Calculated properties

Within DFT (r2SCAN), CsGa7 (R-3m) is found to have a CIELAB lightness of 82, an a* of -1, a yellowness (b*) of -3 and a CIELAB chroma C* of 3.
Within DFT (r2SCAN), Ca2ZnO3 (Immm) is found to have a magnitude of the Zn quadrupole coupling constant of 11.4 MHz and a highest Zn NQR frequency of 3.28 MHz.
Within r2SCAN+rVV10, FeGeOTe (Pbcm) is found to have a largest sphere-integrated spin magnetic moment of 3.23 μ_B, an average spin splitting within 1 eV below the valence band maximum of 0.064 eV, an average spin splitting within 1 eV above the conduction band minimum of 0.051 eV and an altermagnetic stabilisation energy, min E_other − min E_AM of 0.8 meV per magnetic atom.
FeNi5 (C2/m) was studied in DFT (r2SCAN), where its elastic tensor component C11 equals 377 GPa, its elastic tensor component C12 equals 149 GPa, its elastic tensor component C13 equals 113 GPa, its elastic tensor component C22 equals 358 GPa, its elastic tensor component C23 equals 117 GPa and its elastic tensor component C33 equals 408 GPa.
Y5Ru4Si14 (P2_1/c) was studied in DFT (r2SCAN), where its cell volume per atom equals 17.4 Å^3/atom.
Within DFT (r2SCAN), Ba2PtAu3Ge4 (P-4m2) is found to have a product of resistivity and electron mean free path along the least favourable axis of 42.2 ×10⁻¹⁶ Ω m².
Within DFT (r2SCAN), Mg2WN3 (C2/c) is found to have a shortest W–N distance of 1.89 Å and a shortest Mg–N distance of 2.10 Å.
orthorhombic Li3FeF6 was studied in r2SCAN+U, where its Fe 3d orbital occupancy per atom equals 5.5, its normalized first moment of the occupied Fe 3d projected density of states about the VBM equals -4.99 eV, its F 2p orbital occupancy per atom equals 5.8 and its normalized first moment of the occupied F 2p projected density of states about the VBM equals -2.10 eV.
Within hybrid DFT (HSE06), NaAg2Br2Cl (Cmc21) is found to have a calculated band-gap energy of 3.28 eV.
Within r2SCAN+rVV10, BaSe2S (Cc) is found to have a VB1–VB2 splitting of 0.42 eV.
W5Mo (C2/m) was studied in DFT (r2SCAN), where its W 5d orbital occupancy per atom equals 4.9, its mean energy of the filled tungsten 5d states measured from the Fermi level equals -3.23 eV, its Mo 4d orbital occupancy per atom equals 5.2 and its mean energy of the filled molybdenum 4d states measured from the Fermi level equals -3.14 eV.
HfTaCo4 (F-43m) was studied in DFT (r2SCAN), where its ħω_p (intraband, unscreened) equals 3.10 eV, its energy of the lowest plasmon mode equals 18.50 eV, its Q_LSP (−ε′/ε″) at 633 nm equals 0.04, its α_s (opaque sample) equals 37 %, its T_vis of a 10 nm film equals 16 % and its absorptive part ε_2 of the interband dielectric function averaged from 800 to 2500 nm equals 53.
Within r2SCAN+U+rVV10 shifted to the HSE06 gap, FeThCl6 (C2/c) is found to have a refractive index extrapolated to infinite wavelength of 1.82, an ε_∞ of 3.31, a 589 nm refractive index of 1.86, a double refraction at long wavelengths of 0.049, a birefringence value (Δn) at λ = 589 nm of 0.055 and a constringence of 32.
Within DFT (r2SCAN), La6Ir3Te (P21/m) is found to have a calculated energy gap including spin-orbit interaction of 0.00 eV.
Sc2V2Ge2N (I4/mmm) was studied in DFT (r2SCAN), where its Sc 3d orbital occupancy per atom equals 1.8, its mean energy of the filled scandium 3d states measured from the Fermi level equals -2.36 eV, its V 3d orbital occupancy per atom equals 3.7, its mean energy of the filled vanadium 3d states measured from the Fermi level equals -2.25 eV, its Ge 4s orbital occupancy per atom equals 1.4 and its mean energy of the filled germanium 4s states measured from the Fermi level equals -9.09 eV.
Sc5MgP6 (C2/m) was studied in DFT (r2SCAN), where its Sc 3d PDOS at E_F (states/eV/Sc atom) equals 0.12 and its P 3p PDOS at E_F (states/eV/P atom) equals 0.30.